First-principles data

orthorhombic HfPdCu<sub>2</sub> (No. 59) by r2SCAN meta-GGA => average Bader volume of Hf 12.9 Å³, average Bader volume of Pd 18.2 Å³, average Bader volume of Cu 13.7 Å³